Simulation summary

| compound | space group | functional | mean atomic volume [Å³ per atom] |
|---|---|---|---|
| WSnS2Se2 | R3m | r²SCAN+rVV10 | 21.7 |